DFT results

crystal & symmetry & theory & remark & formation energy per atom [eV/atom] \\
\hline
Sr2MnI6 & P-31m & LDA & doubtful: it includes the strain energy of another functional's geometry & -1.48 \\